Calculated properties

At the HISS level, the SrNiO<sub>3</sub> (001) surface in Pnma, #62 (film thickness 8.0 Å) (remark: doubtful: this k-mesh is coarse for a metal) shows a WF of 5.81 eV.